First-principles data

Q: What does r2SCAN with HSE06's shift give for glassy Al13.9Hf12.1Ti9.6O64.3 (remark: a learned potential made the glass)?
A: The theoretical Tauc gap is 4.383 eV and the refractive index at 633 nm is 2.046.

Q: What does r2SCAN with HSE06's shift give for glassy gallium-germanium-arsenic-selenium (6 at.% Ga, 14 at.% Ge, 18 at.% As and 62 at.% Se) (remark: a learned potential made the glass; this method failed a lab check: Tauc gap, between like materials)?
A: The theoretical Tauc gap is 1.650 eV.

Q: What does r2SCAN with HSE06's shift give for amorphous Si82Al18 oxynitride with 67% N (remark: a learned potential made the glass)?
A: The theoretical Tauc gap is 4.999 eV and the refractive index at 633 nm is 1.894.

Q: What does r2SCAN with HSE06's shift give for glassy germanium-arsenic-selenium (36 at.% Ge, 30 at.% As and 34 at.% Se) (remark: a learned potential made the glass; this method failed a lab check: Tauc gap, between like materials)?
A: The theoretical Tauc gap is 0.868 eV.

Task: estimate the r2SCAN with HSE06's shift result for glassy Si28.1Ca7.9O64 (remark: a learned potential made the glass).
Answer: theoretical Tauc gap 6.897 eV and refractive index at 633 nm 1.542

Task: estimate the r2SCAN with HSE06's shift result for glassy Si20.7B10.9Ti3.5O64.9 (remark: a learned potential made the glass).
Answer: theoretical Tauc gap 5.364 eV and refractive index at 633 nm 1.501

Task: estimate the r2SCAN with HSE06's shift result for glassy germanium-antimony-tellurium (5 at.% Ge, 26 at.% Sb and 69 at.% Te) (remark: a learned potential made the glass; this method failed a lab check: Tauc gap, between like materials).
Answer: theoretical Tauc gap 0.506 eV

Q: What does r2SCAN with HSE06's shift give for glassy Ti9.7Hf9.4Ta8.1Nb4.1O68.7 (remark: a learned potential made the glass)?
A: The theoretical Tauc gap is 4.350 eV and the refractive index at 633 nm is 2.197.

Task: estimate the r2SCAN with HSE06's shift result for glassy La15.1Zr14Hf6.8O64.2 (remark: a learned potential made the glass).
Answer: theoretical Tauc gap 5.255 eV and refractive index at 633 nm 2.107

Q: What does r2SCAN with HSE06's shift give for glassy Al26.6Si11.3Hf2.4O44.1N15.5 (remark: a learned potential made the glass)?
A: The theoretical Tauc gap is 4.903 eV and the refractive index at 633 nm is 1.779.

Q: What does r2SCAN with HSE06's shift give for glassy Ge10La9.3Nb9.3Pb7.1O64.3 (remark: a learned potential made the glass)?
A: The theoretical Tauc gap is 4.121 eV and the refractive index at 633 nm is 2.079.

Task: estimate the r2SCAN with HSE06's shift result for glassy Ta17.4Ti10Si3O69.6 (remark: a learned potential made the glass).
Answer: theoretical Tauc gap 4.443 eV and refractive index at 633 nm 2.089

Task: estimate the r2SCAN with HSE06's shift result for glassy In30.1W6.2O63.7 (remark: a learned potential made the glass).
Answer: theoretical Tauc gap 3.120 eV and refractive index at 633 nm 2.118

Q: What does r2SCAN with HSE06's shift give for amorphous Ge27As24Se29Te20 (remark: a learned potential made the glass; this method failed a lab check: Tauc gap, between like materials)?
A: The theoretical Tauc gap is 0.958 eV.

Q: What does r2SCAN with HSE06's shift give for glassy Ta24.6Zr4.7O70.8 (remark: a learned potential made the glass)?
A: The theoretical Tauc gap is 4.673 eV and the refractive index at 633 nm is 2.122.

Q: What does r2SCAN with HSE06's shift give for glassy Hf18.8Lu17.4O63.8 (remark: a learned potential made the glass)?
A: The theoretical Tauc gap is 5.464 eV and the refractive index at 633 nm is 2.033.